DFT results

* ordered Cd₀.₇₅Zn₀.₂₅S (P-43m), pressurized to 3 GPa: SG4 theoretical band gap 1.38 eV
* Sn₇STe₆ (R-3m), using the Pb₇STe₆ cell parameters: DFT-HSE06 theoretical band gap 0.37 eV
* Na₂SrSbF (P4/mmm), using the Na₂SrBiF cell parameters: MS2 theoretical band gap 1.22 eV
* θ-Al2O3 (C2/m), +2.4% uniaxial strain along [100], other dimensions held: DFT-PBEsol theoretical band gap 4.34 eV [experiment: unstrained Al2O3 (θ, C2/m): band gap 7.4 eV]
* Cs₂ZnGeCl₆ (Fm-3m): DFT-r2SCAN (remark: doubtful: the cell's symmetry or starting geometry may have kept it from a lower structure) theoretical band gap 2.17 eV
* LiThNS (R-3m): DFT-HSE06 theoretical band gap 2.85 eV
* Y₃Au₂In (P4/mmm): MS-B86bl theoretical band gap 0.00 eV
* IrGeSe₄ (P-1): HSE06+D3(BJ) theoretical band gap 0.00 eV
* InGa2AlAs4 (Amm2): DFT-HSE06 theoretical band gap 1.21 eV
* Mo2WB6 (R-3m): rSCAN theoretical band gap 0.00 eV
* GaAl₂P₂As (Imm2): GW (G0W0 from r²SCAN) theoretical band gap 2.23 eV
* NiBiIn₄ (P4/mmm): DFT-HSE06 theoretical band gap 0.00 eV
* RuSn₄P₄ (P1): DFT-PBEsol theoretical band gap 0.47 eV
* Pd₂Ga₃ (P-3m1): DFT-HSE06 theoretical band gap 0.00 eV
* Ruddlesden-Popper Ba₂SnO₄ (I4/mmm): DFT-HSE06 theoretical band gap 4.37 eV
* ordered AgW₁.₅Mo₁.₅O₈ (C2): DFT-HSE06 theoretical band gap 0.00 eV